crystal & symmetry & system & functional & DOS within ~0.4 eV of EF [states/eV per atom] \\
\hline
La2PTe & #160 & neutral Te_{P} center, 28-atom simulation cell & DFT-PBEsol & 0.499 \\